{"compound": "barium yttrium silver sulfide Ba₂YAg₅S₆", "space_group": "C2/m", "system": "biaxial ε_∥ = +1%, (010) plane", "method": "DFT-HSE06", "calculated band gap [eV]": 2.07}
{"compound": "copper carbide Cu₃C", "space_group": "P6₃22", "method": "SG4", "calculated band gap [eV]": 0.00}